Calculated properties

Formula	Space group	Functional	Incompressibility [GPa]
Au4PdIn	C2/m	PBEsol	159